Computed values

AlFe3Ti2 (P4/mmm, No. 123), uniaxial strain ∥ [001]: +3%, transverse dimensions constant by EAM (force field) → energy relative to the unstrained structure 4.260 meV atom⁻¹, uniaxial normal stress (compression negative) 3.075 GPa
RuCr8 (I4/mmm, No. 139), under biaxial strain of +3% in the (001) plane, other dimensions fixed by MACE-MPA-0 (machine-learned potential) → energy relative to the unstrained structure 31.85 meV atom⁻¹, mean in-plane stress σ_∥ (positive = tensile) 13.32 GPa
AgPtIr2Mo4 (Pmm2, No. 25), under biaxial strain of +2.25% in the (001) plane, other dimensions fixed by SevenNet-0 (machine-learned potential) → energy relative to the unstrained structure 26.34 meV atom⁻¹, mean in-plane stress σ_∥ (positive = tensile) 11.38 GPa
güggenite (Cu2MgO3), uniaxially strained by -0.5% along [100] by r²SCAN → energy relative to the unstrained structure 0.293 meV atom⁻¹, uniaxial normal stress (compression negative) -1.498 GPa
In5As3S3 (Pmm2, No. 25), under biaxial strain of +2.4% in the (010) plane by PET-MAD-S 1.6 (machine-learned potential) → energy relative to the unstrained structure 7.712 meV atom⁻¹, mean in-plane stress σ_∥ (positive = tensile) 1.776 GPa
MnB4 (Pnnm, No. 58), under biaxial strain of +1% in the (100) plane by PET-OMat-S (machine-learned potential) → energy relative to the unstrained structure 2.880 meV atom⁻¹, mean in-plane stress σ_∥ (positive = tensile) 6.255 GPa
InGa2 (I4/mmm), +3% biaxial strain in the (001) plane, other dimensions held by r²SCAN+SOC (remark: doubtful: the k-mesh, or the interpolation on it, may be too coarse) → energy relative to the unstrained structure 13.31 meV atom⁻¹, mean in-plane stress σ_∥ (positive = tensile) 2.919 GPa
SnGe6Se3Te4 (R3m, No. 160), under biaxial strain of +1.5% in the (0001) plane by rev-vdW-DF2 → energy relative to the unstrained structure 3.002 meV atom⁻¹, mean in-plane stress σ_∥ (positive = tensile) 1.256 GPa
PdN2F14 (I4/m, No. 87), under biaxial strain of +4.5% in the (001) plane by PET-OMAD-S+D3(BJ) (machine-learned potential) → energy relative to the unstrained structure 2.720 meV atom⁻¹, mean in-plane stress σ_∥ (positive = tensile) 0.656 GPa
ilmenite-type ZnSiO3 (R-3, No. 148), uniaxially strained by +1.2% along [0001] by GGA-PBEsol → energy relative to the unstrained structure 0.983 meV atom⁻¹, uniaxial normal stress (compression negative) 3.256 GPa
CdHgZn2Te4 (Cm), +0.5% biaxial strain in the (001) plane by Stillinger-Weber (force field) → energy relative to the unstrained structure 0.351 meV atom⁻¹, mean in-plane stress σ_∥ (positive = tensile) 0.358 GPa
ZnCd2S2Te (P3m1, No. 156), uniaxially strained by +1.5% along [1-100] by DFT-LDA → energy relative to the unstrained structure 0.745 meV atom⁻¹, uniaxial normal stress (compression negative) 0.755 GPa